Compound & Symmetry & Case & Functional & Remark & Result \\
\hline
ditantalum nitride (Ta$_2$N) & P$\bar{3}$1m & bound O–vacancy pair, with the vacancy on the Ta site,, oxygen with 5 Ta and 2 N in its coordination shell & r2SCAN+rVV10 on rescaled r2SCAN geometries & not checked against measurements & E$_b$ of interstitial O to the vacancy (no ZPE, E$_b$ > 0 for attraction) 1.53 eV; trapping energy of interstitial oxygen at the vacancy (positive if trapping is favourable, including r2SCAN zero-point energy) 1.53 eV \\
tungsten (W) & Pm$\bar{3}$n & O bound to a monovacancy, minimum-energy V_W site, O neighbors: 4 W & r2SCAN & not checked against measurements & E$_b$ of interstitial O to the vacancy (no ZPE, E$_b$ > 0 for attraction) 1.74 eV; E$_{bind}$(O_i–vacancy) incl. ZPE (attraction positive) 1.77 eV \\
titanium monosilicide (TiSi) & Pnma & bound O–vacancy pair, with the vacancy on the Si site,, O adjacent to 5 Ti & r2SCAN & not checked against measurements & E$_b$ of interstitial O to the vacancy (no ZPE, E$_b$ > 0 for attraction) 3.22 eV; E$_{bind}$(O_i–vacancy) incl. ZPE (attraction positive) 3.24 eV \\
tantalum mononitride (TaN) & P$\bar{6}$2m & bound O–vacancy pair, with the vacancy on the Ta site,, lowest in energy of the symmetry-distinct Ta sites, O coordination: 3 Ta + 6 N & r2SCAN & not checked against measurements & E$_b$ of interstitial O to the vacancy (no ZPE, E$_b$ > 0 for attraction) 0.24 eV; E$_{bind}$(O_i–vacancy) incl. ZPE (attraction positive) 0.25 eV \\